Crystal & Case & Functional & Remark & C 1s core-level shift relative to C bonded to 3 H and Ga in gas-phase GaMe3 [eV] & Initial-state part of the C 1s shift (relative to C bonded to 3 H and Ga in gaseous GaMe3) [eV] & Final-state (screening) part of the C 1s shift (relative to C bonded to 3 H and Ga in gaseous GaMe3) [eV] \\
\hline
a-SiO2 with OH coverage of 4.1 nm⁻² & C atom (in a molecule with no bond to the surface; bonded to 3 H and Ga; C-Ga 1.98 Å; one of 2 alike) of intact adsorbed GaMe3, adsorbate coverage of 0.69 per nm² & r²SCAN ΔSCF on r²SCAN+rVV10 geometries & not checked against measurements; one small patch, and a learned potential made the glass; the surface is metastable, as it has a lower form & -0.46 & 0.28 & -0.74 \\